DFT results

According to rev-vdW-DF2, the band of the Si-N stretch of NH2 bonded to Si (mixed with the motion of the slab's own bonds; one mode per cell) at the reacting site after the step N-H* + Hf(NEtMe)4 → N-Hf(NEtMe)3* + HNEtMe on NH2-terminated α-cristobalite SiO2(101) (4.9 NH2/nm²) (cell covering 1.6 square nanometres) (remark: not checked against measurements; one of several forms of this termination; the product may have lower forms) has an IR intensity per cell with the field normal to the surface of 5.2 km/mol. According to r²SCAN+rVV10, the band of the bend of GeH bonded to Ge and Si (the lower in wavenumber of 2 such; one mode per cell) at the reacting site after the step GeH3* → GeH* + H2(g) (at the two atoms of one dimer (Ge-GeH3 and Ge-H)) on Si(001)-(2×1) surface terminated with hydrogen except at the reaction site (cell covering 2.4 square nanometres) (remark: not checked against measurements; this method's intensities are noisy on Si and Ge, and weak ones by twofold or more; the product may have lower forms) has an IR intensity per cell with the field normal to the surface of 0.1 km/mol.